Simulation summary

- clean (0001)-oriented α-Al₂O₃ surface, surface Al atom (bonded to 3 O, and to F of the adsorbate; 0.3 Å above the adsorbate-free surface's top heavy atom; Al-O 1.68 to 1.78 Å, Al-adsorbate F 1.89 Å) beside intact adsorbed SF4, surface coverage 0.73 nm⁻²: PBEsol ΔSCF on r²SCAN+rVV10 geometries (remark: its lab check passed, but had no case like this; partly dissociated, with a bond stretched by over 18%; at best metastable, as a reacted form is lower) XPS chemical shift of Al 2p3/2 from the substrate component 0.81 eV